| compound | symmetry | theory | remark | result |
|---|---|---|---|---|
| Ba2RhAuN | P4/mmm | PET-OMat-S (machine-learned potential) | - | shear modulus (Hill average) 27.31 GPa; Young's modulus (Hill average) 70.92 GPa; elastic constant C11 91.96 GPa; elastic constant C12 23.75 GPa; elastic constant C13 27.44 GPa; elastic constant C33 228.9 GPa |
| PbCd3Se4 | No. 121 | MACE-MPA-0 (machine-learned potential) | - | shear modulus (Hill average) 5.62 GPa; Young's modulus (Hill average) 15.98 GPa; elastic constant C11 41.96 GPa; elastic constant C12 31.17 GPa; elastic constant C13 30.70 GPa; elastic constant C33 38.97 GPa |
| GaNbO4 | Pnc2 | SevenNet-l3i5 (machine-learned potential) | - | shear modulus (Hill average) 54.61 GPa; Young's modulus (Hill average) 148.0 GPa; Poisson's ratio (Hill average) 0.355; longitudinal speed of sound in a polycrystal 6.560 km/s; transverse speed of sound in a polycrystal 3.112 km/s; elastic Debye temperature 467.0 K |
| Hf4CN3 | No. 123 | SevenNet-0 (machine-learned potential) | - | shear modulus (Hill average) 108.5 GPa; Young's modulus (Hill average) 284.3 GPa; elastic constant C11 390.3 GPa; elastic constant C12 219.1 GPa; elastic constant C13 141.4 GPa; elastic constant C33 460.0 GPa |
| HfZrS3Se | No. 12 | MACE-MPA-0+D3(BJ) (machine-learned potential) | - | shear modulus (Hill average) 25.07 GPa; Young's modulus (Hill average) 63.46 GPa; Poisson's ratio (Hill average) 0.266 |
| CoPdNi | P3m1 | EAM (force field) | - | shear modulus (Hill average) 53.15 GPa; Young's modulus (Hill average) 143.2 GPa; elastic constant C11 241.1 GPa; elastic constant C12 138.5 GPa; elastic constant C13 99.86 GPa; elastic constant C33 245.0 GPa |
| Sn2Si5 | No. 12 | PET-MAD-S 1.6 (machine-learned potential) | - | shear modulus (Hill average) 41.31 GPa; Young's modulus (Hill average) 103.3 GPa; Poisson's ratio (Hill average) 0.250; Vickers hardness (empirical estimate) 6.238 GPa; longitudinal speed of sound in a polycrystal 5.753 km/s; transverse speed of sound in a polycrystal 3.320 km/s |
| BaSr4Au2O8 | No. 139 | SevenNet-l3i5+D3(BJ) (machine-learned potential) | - | shear modulus (Hill average) 33.09 GPa; Young's modulus (Hill average) 88.09 GPa; elastic constant C11 141.8 GPa; elastic constant C12 105.2 GPa; elastic constant C13 33.07 GPa; elastic constant C33 161.4 GPa |
| ZrMoO5 | No. 15 | CHGNet 0.3.0+D3(BJ) (machine-learned potential) | - | shear modulus (Hill average) 20.40 GPa; Young's modulus (Hill average) 52.86 GPa; Poisson's ratio (Hill average) 0.296; longitudinal speed of sound in a polycrystal 4.250 km/s; transverse speed of sound in a polycrystal 2.290 km/s; elastic Debye temperature 300.2 K |
| Ca2Al3Ga5 | C222 | PET-MAD-S 1.6 (machine-learned potential) | - | shear modulus (Hill average) 19.39 GPa; Young's modulus (Hill average) 52.42 GPa; highest zone-centre vibration of the computed cell 303.8 cm⁻¹; energy of mixing from CaAl4 and CaGa4 in the I4/mmm structure -63.05 meV/atom; Poisson's ratio (Hill average) 0.352; longitudinal speed of sound in a polycrystal 4.443 km/s |
| Ca4N2ClI | No. 166 | PET-OMAD-S (machine-learned potential) | - | shear modulus (Hill average) 40.59 GPa; Young's modulus (Hill average) 98.32 GPa; elastic constant C11 123.4 GPa; elastic constant C12 32.62 GPa; elastic constant C13 26.19 GPa; elastic constant C33 98.12 GPa |
| diphosphorus triselenide | No. 14 | PET-OMat-S+D3(BJ) (machine-learned potential) | doubtful: it relaxed to a cell whose proportions differ from the given one's by over 8% | shear modulus (Hill average) 15.00 GPa; Young's modulus (Hill average) 35.40 GPa; highest zone-centre vibration of the computed cell 382.0 cm⁻¹; Poisson's ratio (Hill average) 0.180 |
| CsRbNa2Cu2P2 | Pm | GGA-PBEsol | - | shear modulus (Hill average) 10.51 GPa; Young's modulus (Hill average) 26.88 GPa; highest zone-centre vibration of the computed cell 364.6 cm⁻¹; energy of mixing from CsNaCuP and RbNaCuP in the P21/m structure 4.086 meV/atom; Poisson's ratio (Hill average) 0.279; longitudinal speed of sound in a polycrystal 3.111 km/s |
| MgHf3ZrN5 | Cm | MACE-MPA-0 (machine-learned potential) | - | shear modulus (Hill average) 135.1 GPa; Young's modulus (Hill average) 339.3 GPa; highest zone-centre vibration of the computed cell 463.2 cm⁻¹; energy of mixing from MgHf4N5 and MgZr4N5 in the I4/m structure -0.495 meV/atom; Poisson's ratio (Hill average) 0.256; longitudinal speed of sound in a polycrystal 6.287 km/s |
| Ga4AlIn3As4Sb4 | No. 8 | PET-OMAD-S (machine-learned potential) | - | shear modulus (Hill average) 20.05 GPa; Young's modulus (Hill average) 52.50 GPa; highest zone-centre vibration of the computed cell 325.6 cm⁻¹; energy of mixing from GaAlAsSb and GaInAsSb in the P2/m structure 0.688 meV/atom; Poisson's ratio (Hill average) 0.309; Vickers hardness (empirical estimate) 3.027 GPa |
| strontium chromate | No. 74 | CHGNet 0.3.0 (machine-learned potential) | - | shear modulus (Hill average) 9.60 GPa; Young's modulus (Hill average) 25.63 GPa; highest zone-centre vibration of the computed cell 817.1 cm⁻¹; Poisson's ratio (Hill average) 0.335; longitudinal speed of sound in a polycrystal 3.347 km/s; transverse speed of sound in a polycrystal 1.666 km/s |